{"formula": "c-silicon", "case": "manganese at a substitutional site (MnSi), charge -1, spin 2, about Cs symmetry, nucleus: Si with 3 Si at 2.32 to 2.36 Å and 1 Mn at 2.43 Å, 2.43 Å from the atom with the most spin, mean of 2 alike", "xc": "PBEsol on HSE06 geometries", "remark": "may be spin-contaminated", "net spin within the atom's Voronoi cell [electrons]": 0.019}
{"formula": "gas-phase reaction [Cd(NEtMe)2]2 → 2 Cd(NEtMe)2", "xc": "a collision-limit estimate on ωB97M(2)//PBE0-D3(BJ)", "remark": "not checked against measurements", "maximum possible log10 k∞ at 200 °C, k∞ in s⁻¹": 3.6, "maximum possible log10 k∞ at 300 °C, k∞ in s⁻¹": 6.6, "maximum possible log10 k∞ at 400 °C, k∞ in s⁻¹": 8.6}
{"formula": "Mo2N", "sg": "I41/amd", "case": "free-standing 0.4 nm thick (001) film, 6 atomic layers", "xc": "RPBE on rescaled r²SCAN geometries", "density of states at the Fermi level [states/(eV atom)]": 0.749}
{"formula": "aniline adsorbed on bare C54-TiSi2(001)", "case": "molecularly adsorbed at 0.64 per nm²", "xc": "optB88-vdW", "remark": "the thin slab distorts; the surface is metastable, as it has a lower form; a bond of the surface opens", "shortest N(adsorbate)-Ti(surface) bond length [Å]": 2.32}
{"formula": "loss of H⁻ from SnH2(AsH3) on gas-phase electron attachment to leave neutral SnH(AsH3)", "xc": "r²SCAN-D4//ωB97X-D3(BJ)", "remark": "not checked against measurements", "thermochemical threshold at 0 K [eV]": 1.92}
{"formula": "wurtzite AlN with Y on 16.7% of the cation sites", "case": "(0001) film at -1% biaxial strain, one quasi-random Al40Y8N48 cell", "xc": "DFT-PBEsol", "remark": "the same calculation in r2SCAN+rVV10 missed its lab check", "ε_∞ perpendicular to c": 5.14, "ion-clamped dielectric constant parallel to c": 5.31}
{"formula": "pristine Mo(110)", "case": "reaction Mo(NtBu)2(NMe2)2 → Mo(NtBu)2(NMe2)* + NMe2* (Mo(NtBu)2(NMe2)2 = bis(tert-butylimido)bis(dimethylamido)molybdenum) at a full inhibitor layer of pyridine (bound by pyridine → C5H4N* + ½ H2; 4.6 per nm²), 1.54 nm² of surface per supercell", "xc": "rev-vdW-DF2//r²SCAN+rVV10", "remark": "not checked against measurements; from a constrained structure, not a true saddle", "E_TS relative to the separated reactants [eV]": 3.94, "E_TS − E_IS, with the adsorbed state as initial state (IS) [eV]": 4.60, "ΔE_TS = E_TS(with inhibitor) − E_TS(without inhibitor), best site on each surface [eV]": 7.96}
{"formula": "the gas-phase protolysis WOCl4 + CH3OH → WO(CH3O)Cl3 + HCl", "xc": "PW6B95-D3(BJ)//ωB97X-D3(BJ)", "remark": "the same calculation in ωB97M-V missed its lab check on transition metals' reaction enthalpies", "Δ_rH(298 K) [kJ mol⁻¹]": -30.8}
{"formula": "a 4-atom Sn cluster on Ru(0001), with a quarter layer of O in hcp hollows (2×2)", "case": "lowest flat-lying form", "xc": "r²SCAN+rVV10", "remark": "the slab's magnetism may be an artefact", "minimum Sn–Sn distance within the cluster [Å]": 3.04, "shortest interatomic distance to Ru in the surface [Å]": 2.61, "total Bader charge of the cluster [e]": 1.68, "sum of the Hirshfeld spin moments of the cluster atoms [Bohr magnetons]": 0.0, "energy to detach the cluster from the support with its shape held frozen (positive if bound) [eV]": 10.45}
{"formula": "V_O with added H near the a-HfO2/a-InGa3Zn2O8 interface", "case": "within non-crystalline InGa3Zn2O8, 2.5 Å from interface no. 1", "xc": "hybrid DFT (HSE06)", "remark": "one site in one model; shallow levels aren't counted; the passivant doesn't stay bonded at the defect; includes a wider rearrangement of the stack", "stable charge state across the a-InGa3Zn2O8 band gap [e]": 3}
{"formula": "titanium trialuminide", "sg": "I4/mmm, No. 139", "case": "(101) surface, outer planes as cut: Al/Ti/Al/Al at depths of 0.0/0.9/1.8/2.6 Å, axes: 3.8 × 3.8 × 8.6 Å", "xc": "rev-vdW-DF2", "remark": "not checked against measurements", "electron work function [eV]": 4.5}
{"formula": "a-SiO2 (4.1 OH/nm²)", "case": "reaction [C4H11O2Si]* + Ru(tmm)(CO)3 → [C4H11O2Si]Ru(tmm)(CO)2* + CO (Ru(tmm)(CO)3 = tricarbonyl(trimethylenemethane)ruthenium) at a full inhibitor layer of butyltrihydroxysilane (bound by Si(nBu)(OH)3 + H* → SiC4H11O2* + H2O; 2.8 per nm²), less one molecule per cell,, 1.45 nm² of surface per supercell", "xc": "rev-vdW-DF2//r²SCAN+rVV10", "remark": "not checked against measurements; one patch of a glass that a learned potential made; the slab has a lower form", "reaction energy with the products still adsorbed, referenced to the separated reactants [eV]": 0.88, "ΔE_rxn (separated reactants → separated products) [eV]": 1.02}
{"formula": "cubic boron arsenide", "case": "substitutional copper on the boron site, charge state -2, free-carrier scattering neglected", "xc": "r²SCAN + T-matrix and Boltzmann transport", "remark": "this method missed its lab check on dopants that give free carriers", "critical defect concentration for a 10% drop in κ_L at 300 K [cm⁻³]": 4.7e+17, "critical defect concentration for a 50% drop in κ_L at 300 K [cm⁻³]": 5.2e+18}
{"formula": "CH3CH2CH2CH on the Sc/Si-terminated ScSi(010) surface (c < a < b setting)", "xc": "rev-vdW-DF2", "remark": "this method missed its lab check; the program warned about an electronic state", "ΔE_f [CH4(g)/H2(g) reference] [eV]": 2.86}
{"formula": "clean Y2O3(111) slab with the bixbyite structure", "case": "ligand transfer O* + SOCl2 → O-SOCl* + Cl*, which hands Cl to a top Y atom (originally bonded to 5 O), periodic surface cell, 1.94 nm² in area", "xc": "rev-vdW-DF2//r²SCAN+rVV10", "remark": "not checked against measurements; the ligand ends on another atom", "reaction energy ΔE = E(product) − E(separated reactants), most favorable site found [eV]": -3.64}
{"formula": "gaseous TaCl2I", "case": "name: dichloroiodotantalum", "xc": "r²SCAN-D4//ωB97X-D3(BJ)", "remark": "the singlet is spin-contaminated, so the true gap may differ much; a ground state's spin is unsure", "E_el(S = 0) − E_el(S = 1) [eV]": 0.07}
{"formula": "gaseous IrMe(CO)2", "case": "name: dicarbonyl(methyl)iridium", "xc": "ωB97M-V//ωB97X-D3(BJ)", "remark": "not checked against measurements", "ionisation energy (vertical) [eV]": 8.61, "adiabatic ionization energy [eV]": 7.89, "EA_vert [eV]": 1.25, "adiabatic electron affinity (AEA) [eV]": 1.57, "anion vertical detachment energy [eV]": 1.93}
{"formula": "gas-phase dissociative ionization e⁻ + ZnMeCl → ZnMe⁺ + Cl + 2 e⁻", "xc": "PBE0-D3(BJ)//ωB97X-D3(BJ)", "remark": "not checked against measurements", "thermochemical threshold at 0 K [eV]": 11.92}
{"formula": "gas-phase reaction Ru(C2H5)Cp(CO)2 + cyclo[OSiH2OSiH2] → Ru(OSiH2OSiH2CH2CH3)Cp(CO)2", "case": "second reactant: a molecular model of a siloxane ring of two Si; surface modeled: silica", "xc": "ωB97X-D3(BJ)", "R_Ru–C (reacting bond in reactant 1) [Å]": 2.13, "MBO(Ru–C) for the reacting bond in the first reactant": 0.91, "q(Ru) (Hirshfeld, reactant 1) [e]": 0.33, "second reactant's reacting Si–O bond length [Å]": 1.68, "Mayer bond order of the reacting Si-O bond in the second reactant": 1.06, "Hirshfeld charge q(Si) at the reaction centre of the second reactant [e]": 0.5}
{"formula": "the reaction CHCHCCHC* → CHCCHC* + CH* on Co(0001)", "xc": "rev-vdW-DF2", "breaking C–C bond length in the transition state [Å]": 1.97, "ν‡ (magnitude of the imaginary frequency, fixed slab) [1/cm]": 199, "Q_ads^TS (Bader, net) [e]": -1.47, "zero-point energy correction to the forward activation energy [eV]": -0.08}
{"formula": "a-InGaZnO4 with 6.9 OH/nm²", "case": "reaction O-Sn(NMe2)3* + H2O → O-Sn(NMe2)2(OH)* + HNMe2 (co-reactant's ligand exchange; following O-H* + Sn(NMe2)4 → O-Sn(NMe2)3* + HNMe2; the grafted Sn is bonded to two O of the surface), slab model with a 1.16 nm² lateral cell", "xc": "rev-vdW-DF2//r²SCAN+rVV10", "remark": "not checked against measurements; one patch of a glass that a learned potential made", "E_ads before reaction (negative = bound) [eV]": -0.78, "ΔE_rxn from the separated reactants to the separated products [eV]": -0.33, "ΔE_rxn from the separated reactants to the separated products, at the most favourable site found [eV]": -0.36, "product-complex energy relative to the separated reactants (products adsorbed, not yet desorbed) [eV]": -1.28, "desorption energy of the gaseous product [eV]": 0.95}
{"formula": "bilayer α-In2Se3 (tetrahedral sides facing away from each other) sliding from AbBcA BaCcB to AbBcA CbAaC stacking", "case": "out-of-plane pressure of 0.5 GPa, stacking labeled bottom to top, anions in uppercase", "xc": "r²SCAN+rVV10", "remark": "not checked against measurements; a layer's own planes slip at some shifts, so it may keep its form only by symmetry", "formation energy of a shear domain wall within the FK model [eV/nm]": 0.783, "FK-model line energy of a tensile stacking boundary [eV/nm]": 1.427, "tensile soliton width (Frenkel-Kontorova model) [nm]": 5.67}
{"formula": "scandium trialuminide", "sg": "Pm-3m, No. 221", "case": "L1_2 structure, uniaxial tension along [111], all other stress components relaxed", "xc": "DFT (r2SCAN)", "tensile modulus at low strain [GPa]": 200}
{"formula": "hydroxylated β-Ga2O3(010), with 5.8 terminal OH and 5.8 bridging OH per nm²", "case": "reaction O-H* + O-Sn(NMe2)3* → (O)2Sn(NMe2)2* + HNMe2 (later ligand exchange; following O-H* + Sn(NMe2)4 → O-Sn(NMe2)3* + HNMe2; the grafted Sn is bonded to one O and one OH of the surface), 1.37 nm² cell", "xc": "r²SCAN+rVV10", "ZPE correction to the activation barrier, measured from the start of the path [eV]": -0.09}
{"formula": "near-interfacial (V_O + Cl) defect in the a-Al2O3/bixbyite In2O3(001) heterostructure", "case": "within non-crystalline Al2O3, 5.2 Å from interface no. 1", "xc": "DFT (r2SCAN)", "remark": "one site in one model; a nearby site is lower; a lower state of another sort isn't counted; a lower structure may be missing; not checked against measurements", "binding energy relative to an isolated Cl atom (positive when bound) with the Fermi level at the valence band maximum of bixbyite In2O3 [eV]": 2.13, "energy cost of removing the bound Cl as a free atom with E_F at mid-gap of bixbyite-phase In2O3 [eV]": 2.97, "binding energy with respect to free atomic chlorine for a Fermi level at the conduction-band edge of bixbyite-type In2O3 (positive means favourable) [eV]": 3.80}
{"formula": "loss of H⁻ from MnH(CO)5 on gas-phase electron attachment to leave neutral Mn(CO)5", "xc": "ωB97M-V//ωB97X-D3(BJ)", "remark": "not checked against measurements", "thermochemical threshold at 0 K [eV]": 2.12}
{"formula": "O-deficient, Ca-doped monoclinic ZrO2 (P21/c), 3.12% of cation sites holding Ca and 1.56% of O sites empty for charge neutrality", "case": "epitaxially strained to the (001) plane of the polar phase at 0% biaxial strain, in its own lowest-energy orientation, single Zr31CaO63 SQS", "xc": "r²SCAN+rVV10", "remark": "not checked against measurements", "relative energy (polar Pca2_1 film = 0) [meV per formula unit]": -24.1}
{"formula": "pyridine adsorbed on bare Ge(100), with buckled dimers (p(2×2))", "case": "molecularly adsorbed at 0.78 per nm²", "xc": "RPA@PBEsol//r²SCAN+rVV10", "remark": "this method missed its lab check", "binding energy to the surface (negative if bound) [eV]": -1.33}
{"formula": "PF2O* dissociation to PF2* + O* at the (211) surface of rhodium", "xc": "harmonic transition-state theory on optB88-vdW//rev-vdW-DF2", "remark": "the same calculation in rev-vdW-DF2 missed its lab check on barriers", "log10 of the rate constant of the forward reaction in s⁻¹ at 200 °C": 2.9, "log10 of the rate constant of the forward reaction in s⁻¹ at 300 °C": 4.6, "log10 of the rate constant of the forward reaction in s⁻¹ at 400 °C": 5.8, "log₁₀(k_−1/s⁻¹), reverse step, per site with θ = 1 for each reacting adsorbate, T = 300 °C": 7.1}
{"formula": "free-standing monolayer 1T-HfSe2 with one Se vacancy in the upper face", "case": "periodic boundary conditions, 47-atom sheet", "xc": "r²SCAN+rVV10", "highest filled level relative to the vacuum (upper face) [eV]": -4.99, "lowest empty level relative to the vacuum (upper face) [eV]": -4.84}
{"formula": "hydroxyl-covered monoclinic HfO2(-111) with OH densities of 2.3 nm⁻² (terminal) and 2.3 nm⁻² (bridging)", "case": "surface Hf atom (bonded to 6 O, and to O of the adsorbate; 1.8 Å below the adsorbate-free surface's top heavy atom; one of 2 alike) beside reacted EtCOOH (split into C3H5O2 (on Hf) and H (on O)), surface coverage 0.76 nm⁻²", "xc": "PBEsol ΔSCF on r²SCAN+rVV10 geometries", "remark": "its lab check passed, but had no case like this; its calibration, in a metal, may not carry over; other products may be lower; less sure for a transition metal in a compound", "Hf 4f7/2 XPS peak position on a binding-energy scale zeroed at the adsorbate-free surface's vacuum level and calibrated with one measured line [eV]": 21.08}
{"formula": "palladium silicide", "sg": "P-62m, No. 189", "case": "diffusion of interstitial oxygen, at the highest-energy transition state for diffusion along [001], O coordinated by 1 Si", "xc": "DFT (r2SCAN)", "minimum O-Si distance [Å]": 1.60, "separation of the oxygen atom from the closest ideal O-neighboring silicon lattice site [Å]": 1.11, "O jump distance [Å]": 1.51}